* monoclinic ZrO2 in P21/c, Nb on Zr's site next to Y on Zr's site, charge -1, spin 1/2, about C1 symmetry: PBEsol on HSE06 geometries net spin magnetization summed over all Nb sites 0.64 electrons, net spin magnetization summed over all O sites 0.23 electrons, net spin magnetization summed over all Y sites 0.00 electrons, net spin magnetization summed over all Zr sites 0.13 electrons
* tetragonal rutile stannic oxide, Nb on the Sn site neighboring Zn on the Sn site, q = 0, S = 1/2, approximate Cs symmetry: HSE06 net spin magnetization summed over all Nb sites 0.00 electrons, net spin magnetization summed over all O sites 1.02 electrons, net spin magnetization summed over all Sn sites -0.01 electrons, net spin magnetization summed over all Zn sites 0.00 electrons